Calculated properties

formula; symmetry; functional; result
Y2MnSn2; No. 12; r²SCAN; "ħω_p 1.36 eV; RMS Fermi velocity 2.43 ×10⁵ m/s; figure of merit ρ0λ 73.3 ×10⁻¹⁶ Ω m²; minimum plasma frequency 1.11 eV; Drude plasma energy (maximum over directions) 1.66 eV; resistivity–mean free path product along the best axis 50.6 ×10⁻¹⁶ Ω m²"
Zn2Ga3; P-3m1; r²SCAN; "ħω_p 9.64 eV; RMS Fermi velocity 14.2 ×10⁵ m/s; figure of merit ρ0λ 7.75 ×10⁻¹⁶ Ω m²; minimum plasma frequency 8.92 eV; Drude plasma energy (maximum over directions) 10.93 eV; resistivity–mean free path product along the best axis 6.42 ×10⁻¹⁶ Ω m²"
La3Fe7Al2; No. 166; r²SCAN; "ħω_p 1.63 eV; RMS Fermi velocity 1.59 ×10⁵ m/s; figure of merit ρ0λ 32.4 ×10⁻¹⁶ Ω m²; minimum plasma frequency 1.60 eV; Drude plasma energy (maximum over directions) 1.70 eV; resistivity–mean free path product along the best axis 30.6 ×10⁻¹⁶ Ω m²"
PrPt5; No. 191; r²SCAN; "ħω_p 4.97 eV; RMS Fermi velocity 5.16 ×10⁵ m/s; figure of merit ρ0λ 10.8 ×10⁻¹⁶ Ω m²; minimum plasma frequency 4.31 eV; Drude plasma energy (maximum over directions) 6.09 eV; resistivity–mean free path product along the best axis 7.30 ×10⁻¹⁶ Ω m²"
La2ScPd9; No. 123; r²SCAN; "ħω_p 3.65 eV; RMS Fermi velocity 5.96 ×10⁵ m/s; figure of merit ρ0λ 23.1 ×10⁻¹⁶ Ω m²; minimum plasma frequency 2.91 eV; Drude plasma energy (maximum over directions) 3.96 eV; resistivity–mean free path product along the best axis 19.5 ×10⁻¹⁶ Ω m²"
Ca2MgAu3Al4; No. 115; r²SCAN; "ħω_p 5.70 eV; RMS Fermi velocity 7.29 ×10⁵ m/s; figure of merit ρ0λ 11.5 ×10⁻¹⁶ Ω m²; minimum plasma frequency 4.89 eV; Drude plasma energy (maximum over directions) 6.06 eV; resistivity–mean free path product along the best axis 10.0 ×10⁻¹⁶ Ω m²"
BiPd2O4; I41/a; r²SCAN; "ħω_p 1.55 eV; RMS Fermi velocity 1.54 ×10⁵ m/s; figure of merit ρ0λ 35.2 ×10⁻¹⁶ Ω m²; minimum plasma frequency 0.48 eV; Drude plasma energy (maximum over directions) 1.86 eV; resistivity–mean free path product along the best axis 24.9 ×10⁻¹⁶ Ω m²"
Hf5In3P; No. 193; r²SCAN; "ħω_p 2.96 eV; RMS Fermi velocity 3.83 ×10⁵ m/s; figure of merit ρ0λ 22.3 ×10⁻¹⁶ Ω m²; minimum plasma frequency 2.13 eV; Drude plasma energy (maximum over directions) 4.16 eV; resistivity–mean free path product along the best axis 11.9 ×10⁻¹⁶ Ω m²"
SmNiGa4; No. 63; r²SCAN; "ħω_p 4.64 eV; RMS Fermi velocity 6.69 ×10⁵ m/s; figure of merit ρ0λ 16.6 ×10⁻¹⁶ Ω m²; minimum plasma frequency 3.50 eV; Drude plasma energy (maximum over directions) 5.31 eV; resistivity–mean free path product along the best axis 13.3 ×10⁻¹⁶ Ω m²"
La2Pd4AlSn; P-3m1; r²SCAN; "ħω_p 4.49 eV; RMS Fermi velocity 5.36 ×10⁵ m/s; figure of merit ρ0λ 14.3 ×10⁻¹⁶ Ω m²; minimum plasma frequency 2.63 eV; Drude plasma energy (maximum over directions) 5.18 eV; resistivity–mean free path product along the best axis 11.3 ×10⁻¹⁶ Ω m²"
YCu4As2; P42/mnm; r²SCAN; "ħω_p 4.12 eV; RMS Fermi velocity 6.06 ×10⁵ m/s; figure of merit ρ0λ 19.4 ×10⁻¹⁶ Ω m²; minimum plasma frequency 3.99 eV; Drude plasma energy (maximum over directions) 4.19 eV; resistivity–mean free path product along the best axis 18.7 ×10⁻¹⁶ Ω m²"
ScMgPt5Si2; No. 123; r²SCAN; "ħω_p 3.38 eV; RMS Fermi velocity 3.97 ×10⁵ m/s; figure of merit ρ0λ 19.5 ×10⁻¹⁶ Ω m²; minimum plasma frequency 3.12 eV; Drude plasma energy (maximum over directions) 3.50 eV; resistivity–mean free path product along the best axis 18.1 ×10⁻¹⁶ Ω m²"
TlSe-type In0.5Ga0.5Se; -; r²SCAN+rVV10; "ħω_p 0.44 eV; RMS Fermi velocity 2.47 ×10⁵ m/s; figure of merit ρ0λ 677 ×10⁻¹⁶ Ω m²; minimum plasma frequency 0.41 eV; Drude plasma energy (maximum over directions) 0.46 eV; resistivity–mean free path product along the best axis 600 ×10⁻¹⁶ Ω m²"
FeCo; No. 227; r²SCAN; "ħω_p 7.24 eV; RMS Fermi velocity 5.73 ×10⁵ m/s; figure of merit ρ0λ 7.22 ×10⁻¹⁶ Ω m²; spin polarization P of the electric current 64 %"
Sr2Pt4InSn3; No. 115; r²SCAN; "ħω_p 4.49 eV; RMS Fermi velocity 6.03 ×10⁵ m/s; figure of merit ρ0λ 15.3 ×10⁻¹⁶ Ω m²; minimum plasma frequency 3.28 eV; Drude plasma energy (maximum over directions) 4.98 eV; resistivity–mean free path product along the best axis 12.0 ×10⁻¹⁶ Ω m²"
Mo2Fe6P3; Pmmn; r²SCAN; "ħω_p 2.08 eV; RMS Fermi velocity 1.86 ×10⁵ m/s; figure of merit ρ0λ 23.9 ×10⁻¹⁶ Ω m²; minimum plasma frequency 1.80 eV; Drude plasma energy (maximum over directions) 2.39 eV; resistivity–mean free path product along the best axis 17.4 ×10⁻¹⁶ Ω m²"